DFT (PBEsol) run on Cd2Ba2AsSbF2 in #99 (remark: without LO-TO splitting) finished: highest zone-center phonon = 238 cm⁻¹
DFT-LDA run on AuPd2Ta in #139 (remark: without LO-TO splitting) finished: highest zone-center phonon = 201 cm⁻¹
DFT-LDA run on CdMg3RbP3 in #25 (remark: without LO-TO splitting) finished: highest zone-center phonon = 369 cm⁻¹
HSE06 hybrid DFT run on AlCo4W in #216 (remark: doubtful; without LO-TO splitting) finished: highest zone-center phonon = 393 cm⁻¹
PET-OMat-S (machine-learned potential) run on K4MgAsP in R3m (remark: without LO-TO splitting) finished: highest zone-center phonon = 436 cm⁻¹
DFT (PBEsol) run on CdPd6 in #148 (remark: without LO-TO splitting) finished: highest zone-center phonon = 209 cm⁻¹
PET-OMat-S (machine-learned potential) run on CdAu2GeS3Se in #8 (remark: without LO-TO splitting) finished: highest zone-center phonon = 361 cm⁻¹
DFT (PBEsol) run on Bi4Pt4Ti3 in #121 (remark: without LO-TO splitting) finished: highest zone-center phonon = 250 cm⁻¹
PET-MAD-S 1.6 (machine-learned potential) run on NbMo2VO8 in #10 (remark: without LO-TO splitting) finished: highest zone-center phonon = 697 cm⁻¹
MACE-MPA-0 (machine-learned potential) run on PdSiP2 in #46 (remark: without LO-TO splitting) finished: highest zone-center phonon = 415 cm⁻¹
PET-OMat-S (machine-learned potential) run on Pd7Fe2Mn5 in #123 (remark: not the ground state; without LO-TO splitting) finished: highest zone-center phonon = 225 cm⁻¹
PET-OMat-S (machine-learned potential) run on Ni2CoMn in #12 (remark: without LO-TO splitting) finished: highest zone-center phonon = 276 cm⁻¹